DFT results

Compound & Symmetry & System & Method & Remark & Result \\
\hline
HfB2 & P6/mmm & Cu migration by the interstitial mechanism & DFT (r2SCAN) & - & magnetic moment of Cu in the lowest-energy state 0.0 Bohr magnetons; defect-induced volume change upon relaxation, lowest-energy state 21.5 Å³; nearest copper-boron separation in the lowest-energy state 1.98 angstrom \\
diamond cubic silicon & Fd-3m, cubic & Se_Si–Cl_i complex, charge +1, Cs symmetry & RPBE at r²SCAN's lattice & - & Cl–Si bond length at the defect (64-site supercell, single k-point) 2.087 angstrom \\
TiPdSi & Pnma & r2SCAN structure, axes b < a < c & DFT (PBEsol) & - & ballistic conductance per unit area across the (111) plane 0.0809 ×10¹⁵ S/m² \\
an adatom of Fe on free-standing monolayer phosphorene & - & - & dielectric-dependent range-separated hybrid r²SCAN & the same atoms are lower as another defect; such values missed their lab check & charge-state transition level (+/0) referenced to the VBM 0.95 eV; donor ionization energy (+/0) 1.21 eV; vacuum-referenced (+1/0) charge transition level -4.81 eV \\
NaCl-type AlN with zinc substituting for 18.8% of the cations and charge-balancing vacancies at 6.25% of the nitrogen positions & - & stress-free, one quasi-random Al39Zn9N45 cell & r²SCAN+rVV10 & - & volume/cation 17.22 Å³ \\
beta-silicon nitride & P63/m, hexagonal & point defect Ag_Si, in its lowest form at each charge & DD-r²SCAN & not checked against measurements & ΔV_rel (q = -3, EF = EV) 16.6 Å³; defect relaxation volume in charge state -3 at EF = E_CBM 9.9 Å³; slope of defect formation energy vs. (001) biaxial tensile strain, charge state -3, Fermi level at VBM -386 meV/%; dE_f/dε for uniaxial stress ∥ [100] (ε > 0 in tension, q = -3, EF = E_VBM, min. over orientations) -168 meV/%; formation energy change per unit tensile strain under [100] uniaxial stress, highest value over orientations, q = -3, EF at the valence band maximum -6 meV/% \\
the reaction Ti(CH3)2Cp2* → Ti(cyclo[CCHCHCHCH])(CH3)2(Cp)* + H* on Al-terminated Al3Ti(110) precovered with 2.7 CH3CH(CH2)CH3 per nm² & - & 1.87 nm² cell & harmonic transition-state theory on r²SCAN+rVV10//rev-vdW-DF2 & the same calculation in rev-vdW-DF2 missed its lab check on clean surfaces' barriers; the program warned about an electronic state; an adsorbed state may be short-lived; it may split as it lands; the barrier may be too high, as the path starts above the reactants' lowest state; may be too fast, as any rise to the separated fragments isn't counted & decadic logarithm of the forward rate coefficient in s⁻¹ at 200 °C -4.7; decadic logarithm of the forward rate coefficient in s⁻¹ at 300 °C -1.8; decadic logarithm of the forward rate coefficient in s⁻¹ at 400 °C 0.3 \\
hydroxylated α-Al2O3(0001) (15.3 bridging OH/nm²) & - & C atom (in C9H17N2Zr; bonded to 3 H and N; one of 4 alike) of the adsorbed product of the step O-H* + ZrCp(NMe2)3 → O-Zr(C5H5)(NMe2)2* + HNMe2, coverage 0.73 per nm² & PBEsol ΔSCF on r²SCAN+rVV10 geometries & its lab check passed, but had no case like this; the product may have lower forms & EB(C 1s) (adsorbate-free surface E_vac = 0, calibrated to one experimental line) 289.32 eV \\